DFT results

## SrBi2O6 [P-31m], (0001) surface
r²SCAN+rVV10 results
remark: perhaps lowered by a distortion
surface energy: 1.6 J/m2